Simulation summary

SrAl2TiO6 in R32, at 2.5 GPa; rSCAN; hole mass (harmonic mean over directions) 1.319 m_e
Zn2SeTe in P3m1, trigonal; MACE-MPA-0 (machine-learned potential); volume 26.7 Å³ per atom
titanium chloride TiCl2 in Fm-3m, cubic; r²SCAN; density 3.202 g/cm³; mean distance to the nearest neighbour 2.714 Å; lattice constant a 6.269 Å; mean distance from the Cl site to its 4 nearest neighbours 2.714 Å [expt.: TiCl2 (C6, P-3m1): density = 3.13 g/cm³]
tungsten chromium oxide WCr3O12 in Pm, monoclinic; HSEsol; calculated smallest direct gap 2.539 eV
AlBNP in P3m1, trigonal, on the lattice of AlBNAs; LDA; calculated band gap 1.06 eV
GeSSe in P3m1; LDA; bulk modulus 43 GPa
Ga5InP5Sb in P3m1, trigonal; r²SCAN (remark: doubtful: it includes the strain energy of another functional's geometry); formation energy -0.37 eV per atom
SbGaSe2Te in Pm, monoclinic, +1.5% uniaxial strain along [100]; LDA; density of states within about 0.2 eV of the Fermi level 0.309 states/eV per atom